## tetragonal IrTi4 (I4/m, no. 87)
PBEsol results
remark: without LO-TO splitting
top zone-centre optical mode: 282 cm-1